Simulation summary

compound & symmetry & system & functional & remark & result \\
\hline
4H-silicon carbide & - & O_i–O_i complex, 4H polytype, charge +1, spin 1/2, about Cs symmetry, nucleus: C with 1 O at 1.39 Å and 2 Si at 1.81 Å, with the most spin & r2SCAN on HSE06 geometries & this charge is never the stable one & spin-up minus spin-down electron count in the atom's Voronoi cell 0.708 electrons \\
Si (silicon) & - & point defect Os_i, charge +1, spin 1/2, about D2d symmetry, nucleus: Si with 4 Si at 2.33 to 2.39 Å and 1 Os at 2.46 Å, 2.46 Å from the atom with the most spin, mean of 4 alike & r2SCAN on HSE06 geometries & sensitive to the k-mesh & spin-up minus spin-down electron count in the atom's Voronoi cell 0.077 electrons \\
alpha-quartz silica & P3221 & H_i–Ge_Si complex, charge 0, spin 1/2, about C1 symmetry, nucleus: Si with 4 O at 1.60 to 1.61 Å, 3.21 Å from the atom with the most spin & HSE06 & this charge is never the stable one & spin-up minus spin-down electron count in the atom's Voronoi cell 0.006 electrons; s-projected spin magnetization within the atom's PAW sphere 0.002 electrons; atomic p spin population ρp (PAW sphere) 0.003 electrons; atomic d spin population ρd (PAW sphere) 0.002 electrons \\
beta-silicon nitride & - & H_i–Mg_Si complex, charge 0, spin 1/2, about Cs symmetry, nucleus: Si with 4 N at 1.71 to 1.73 Å, 1.73 Å from the atom with the most spin & PBEsol on HSE06 geometries & - & spin-up minus spin-down electron count in the atom's Voronoi cell 0.007 electrons \\
HfSiO4 (hafnium silicate) & I41/amd & point defect N_O, charge +2, spin 1/2, about C1 symmetry, nucleus: Hf with 7 O at 2.01 to 2.46 Å and 1 N at 2.19 Å, 2.19 Å from the atom with the most spin & PBEsol on HSE06 geometries & a lower, rearranged state exists & spin-up minus spin-down electron count in the atom's Voronoi cell -0.006 electrons \\
zinc-blende SiGe & F-43m & interstitial B, an ordered alloy, charge 0, spin 1/2, about Cs symmetry, nucleus: Ge with 1 B at 1.98 Å and 2 Si at 2.32 Å, with the most spin & DD-PBE0 on HSE06 geometries & this charge is never the stable one & spin-up minus spin-down electron count in the atom's Voronoi cell 0.389 electrons \\
GaP (gallium phosphide) & - & point defect V_P, charge 0, spin 1/2, about Cs symmetry, nucleus: Ga with 3 P at 2.35 to 2.41 Å, with the most spin, mean of 2 alike & DD-PBE0 on HSE06 geometries & this charge is never the stable one & spin-up minus spin-down electron count in the atom's Voronoi cell 0.158 electrons \\
m-hafnia & - & point defect Y_Hf, charge 0, spin 1/2, about C1 symmetry, nucleus: Y with 7 O at 2.16 to 2.37 Å, part of the defect, 2.37 Å from the atom with the most spin & PBEsol on HSE06 geometries & a lower, rearranged state exists & spin-up minus spin-down electron count in the atom's Voronoi cell -0.004 electrons \\
InGaZnO4 (IGZO) & P2/m & N_O–Al_Ga complex, Ga and Zn ordered in rows, charge +2, spin 1/2, on the O site with 2 Ga and 2 Zn at a mean 1.99 Å, about Cs symmetry, nucleus: Al with 4 O at 1.76 to 2.04 Å and 1 N at 1.85 Å, part of the defect, 1.85 Å from the atom with the most spin & PBEsol on HSE06 geometries & - & spin-up minus spin-down electron count in the atom's Voronoi cell 0.002 electrons \\
C-type yttria & - & point defect V_O, charge -1, spin 1/2, about C1 symmetry, nucleus: Y with 5 O at 2.23 to 2.33 Å, 3.55 Å from the atom with the most spin & r2SCAN on HSE06 geometries & - & spin-up minus spin-down electron count in the atom's Voronoi cell -0.037 electrons \\
monoclinic zirconium dioxide & P21/c & V_O–F_O complex, charge 0, spin 1/2, on the O site with 4 Zr at a mean 2.21 Å and the O site with 3 Zr at a mean 2.09 Å, about C1 symmetry, nucleus: Zr with 6 O at 2.06 to 2.26 Å, 3.34 Å from the atom with the most spin & PBEsol on HSE06 geometries & - & spin-up minus spin-down electron count in the atom's Voronoi cell 0.064 electrons \\
Si2N2O & Cmc21 & N on O's site, charge 0, spin 1/2, about Cs symmetry, nucleus: Si with 1 O at 1.62 Å and 3 N at 1.72 to 1.73 Å, 3.87 Å from the atom with the most spin, mean of 2 alike & r2SCAN on HSE06 geometries & - & spin-up minus spin-down electron count in the atom's Voronoi cell 0.000 electrons \\
hexagonal lanthana & P-3m1 & point defect Al_La, charge -1, spin 1/2, about Cs symmetry, nucleus: La with 7 O at 2.35 to 2.70 Å, 6.81 Å from the atom with the most spin & DD-PBE0 on HSE06 geometries & the cell is far too small for this state & spin-up minus spin-down electron count in the atom's Voronoi cell 0.003 electrons \\
ordered Hf0.5Zr0.5O2 & Pc & point defect Al_Hf, polar orthorhombic phase, Hf and Zr in alternate (001) planes, charge 0, spin 1/2, about C1 symmetry, nucleus: Hf with 7 O at 2.04 to 2.27 Å, 3.73 Å from the atom with the most spin & DD-PBE0 on HSE06 geometries & a lower, rearranged state exists & spin-up minus spin-down electron count in the atom's Voronoi cell -0.001 electrons \\